- gaseous S(NMe2)2, name: bis(dimethylamido)sulfur: ωB97X-D3(BJ) central atom–ligand distance d(S–N) 1.670 Å, ∠N–S–N 111 °